ScGaO3 in R32, on the lattice of InGaO3 / HSEsol / theoretical direct gap E_g,dir 5.072 eV
trigonal ordered In0.5Ga0.5P in P3m1, no. 156, -0.8% biaxial strain in the (0001) plane / PBE / theoretical direct gap E_g,dir 0.541 eV; vs expt.: unstrained In0.5Ga0.5P (alloy, F-43m): band gap = 1.85 eV (direct)
CdCl2, sheet / HSE06 / theoretical direct gap E_g,dir 5.537 eV
tetragonal ordered Cd0.5Hg0.5S in P-4m2, no. 115 / r2SCAN / theoretical direct gap E_g,dir 0.608 eV